r2SCAN run on HfVCo2 (space group Fm-3m) finished: largest atomic magnetic moment = 1.35 μ_B, net magnetization = 0.66 T, magnitude of the spin polarization at the Fermi level = 68 %, magnetic energy difference ΔE = E_other − E_FM (lowest-energy other order) = 46 meV per magnetic atom